Simulation summary

triclinic Al2ZnAu8 (space group P-1, no. 2), (100) facet, 9.0 Å film
functional: r²SCAN+SOC
remark: doubtful: the cells may differ in a second way, such as a distortion that only some of them made, so their differences needn't come from the stated change
near-Fermi-level density of states (DOS, window half-width ≈ 0.2 eV): 0.276 states/eV per atom

TiMo3 (space group Cmmm), (010) surface, 4.5 Å film
functional: DFT (LDA)
remark: doubtful
near-Fermi-level density of states (DOS, window half-width ≈ 0.2 eV): 1.303 states/eV per atom

trigonal Sn2Zn2SrBa (space group P-3m1, no. 164), (11-20) facet, 6.9 Å film
functional: DFT (PBEsol)
near-Fermi-level density of states (DOS, window half-width ≈ 0.2 eV): 0.625 states/eV per atom

tetragonal Cr4V5 (space group I4/mmm, no. 139), (110) facet, 12.3 Å film
functional: DFT (r2SCAN)
near-Fermi-level density of states (DOS, window half-width ≈ 0.2 eV): 1.012 states/eV per atom

tetragonal Co2RhFe3 (space group P4/mmm, no. 123), (110) facet, 6.0 Å film
functional: hybrid DFT (HSE06)
near-Fermi-level density of states (DOS, window half-width ≈ 0.2 eV): 0.355 states/eV per atom
spin polarization P close to the Fermi level: -55.65 %
largest atomic spin magnetic moment: 3.506 μB

monoclinic NbRhSe2Te2 (space group Pm, no. 6), isolated sheet, 2 layers
functional: LDA+SOC
near-Fermi-level density of states (DOS, window half-width ≈ 0.2 eV): 0.170 states/eV per atom

rhombohedral Ga2NiBa (space group R-3m, no. 166)
functional: r²SCAN-L
near-Fermi-level density of states (DOS, window half-width ≈ 0.2 eV): 0.783 states/eV per atom
mean Fermi velocity ⟨v_F⟩: 4.182 10⁵ m/s

monoclinic Cu2Ni7La3 (space group C2/m, no. 12), (100) facet, 4.1 Å film
functional: HISS
near-Fermi-level density of states (DOS, window half-width ≈ 0.2 eV): 0.229 states/eV per atom

tetragonal Ga2PtIrBa (space group P4/nmm, no. 129), (100) facet, 10.9 Å film
functional: r²SCAN-L
near-Fermi-level density of states (DOS, window half-width ≈ 0.2 eV): 0.473 states/eV per atom

orthorhombic PtRh5Cr6 (space group Immm, no. 71), (001) facet, 11.2 Å film
functional: DFT (r2SCAN)
near-Fermi-level density of states (DOS, window half-width ≈ 0.2 eV): 1.053 states/eV per atom
spin polarization P close to the Fermi level: 35.12 %
largest atomic spin magnetic moment: 3.455 μB

tetragonal Pd2SrSi2 (space group I4/mmm, no. 139), (100) facet, 4.3 Å film
functional: DFT (PBEsol)
remark: doubtful
near-Fermi-level density of states (DOS, window half-width ≈ 0.2 eV): 0.674 states/eV per atom

tetragonal GaMg8 (space group I4/mmm, no. 139), (001) facet, 8.8 Å film
functional: r²SCAN+D3(BJ)
remark: doubtful
near-Fermi-level density of states (DOS, window half-width ≈ 0.2 eV): 0.484 states/eV per atom

tetragonal Au2SrP (space group I-4m2, no. 119), (100) facet, 8.7 Å film
functional: DFT (PBEsol)
near-Fermi-level density of states (DOS, window half-width ≈ 0.2 eV): 0.341 states/eV per atom

RuTa5, (010) thin film, about 14 Å thick ({110} on the underlying cubic axes), with Nb for the outermost Ta
functional: DFT (r2SCAN)
near-Fermi-level density of states (DOS, window half-width ≈ 0.2 eV): 0.857 states/eV per atom

tetragonal Zn2AuLaGe (space group I4mm, no. 107), (100) facet, 4.2 Å film
functional: r²SCAN+SOC
near-Fermi-level density of states (DOS, window half-width ≈ 0.2 eV): 0.696 states/eV per atom

Sn6AuPdSb2, (100) thin film, about 12 Å thick (on the ordered crystal's own axes), with Pb for the outermost Sn
functional: DFT (PBEsol)
near-Fermi-level density of states (DOS, window half-width ≈ 0.2 eV): 0.384 states/eV per atom

orthorhombic Ni4Ru (space group Immm, no. 71)
functional: DFT (r2SCAN)
near-Fermi-level density of states (DOS, window half-width ≈ 0.2 eV): 1.460 states/eV per atom

rhombohedral In2Ni2Mg3 (space group R-3m, no. 166)
functional: hybrid DFT (HSE06)
near-Fermi-level density of states (DOS, window half-width ≈ 0.2 eV): 0.250 states/eV per atom

Sc2Si3 (space group Fdd2), (100) surface, 9.0 Å film
functional: DFT (PBEsol)
near-Fermi-level density of states (DOS, window half-width ≈ 0.2 eV): 0.556 states/eV per atom

orthorhombic CuMgCa (space group Pbcm, no. 57), (100) facet, 11.4 Å film
functional: DFT (LDA)
remark: doubtful
near-Fermi-level density of states (DOS, window half-width ≈ 0.2 eV): 0.581 states/eV per atom

tetragonal Ir2BaAs2 (space group I4/mmm, no. 139), (100) facet, 8.1 Å film
functional: hybrid DFT (HSE06)
near-Fermi-level density of states (DOS, window half-width ≈ 0.2 eV): 0.193 states/eV per atom

Zr2PtSi2 (space group Immm), (100) surface, 7.6 Å film
functional: DFT (PBEsol)
near-Fermi-level density of states (DOS, window half-width ≈ 0.2 eV): 0.761 states/eV per atom

orthorhombic AlAg2BaSe4 (space group I222, no. 23), (100) facet, 10.4 Å film
functional: DFT (PBEsol)
remark: doubtful: a label or description may not fit the structure that was computed
near-Fermi-level density of states (DOS, window half-width ≈ 0.2 eV): 0.418 states/eV per atom

MoWTa, (100) thin film, about 13 Å thick, with Nb for the outermost Mo
functional: SCAN+rVV10
near-Fermi-level density of states (DOS, window half-width ≈ 0.2 eV): 0.678 states/eV per atom